Rh$_5$IrPd$_2$ in I4/mmm / r²SCAN (remark: metallic, and in good metals electrons carry most of the heat) / ratio of bulk modulus to shear modulus 2.02 / speed of sound (longitudinal) 5.63 km s⁻¹ / speed of sound (transverse waves) 3.07 km s⁻¹ / Debye sound velocity v$_D$ 3.43 km s⁻¹ / T$_{Debye}$ 423 K / minimum lattice thermal conductivity κ$_{min}$ 1.1 W/(m·K)
vanadium in P6$_3$/mmc / r²SCAN / lightness (L*) 83 / redness (a*) 2 / CIE 1976 b* coordinate 7 / CIELAB chroma C* 7
MoMn3N in Pm-3m / r²SCAN / absolute value of eQV_zz/h at the manganese nucleus 25.0 MHz / maximum manganese nuclear quadrupole resonance (NQR) frequency 7.50 MHz / main component V$_{zz}$ of the EFG tensor at N -0.40 ×10²¹ V/m² / η of the EFG at N 0.00 / absolute value of eQV_zz/h at the nitrogen nucleus 0.198 MHz / maximum nitrogen nuclear quadrupole resonance (NQR) frequency 0.149 MHz
BaCaTe$_2$ in C2/m / r2SCAN+rVV10 / enthalpy of formation -1.98 eV per atom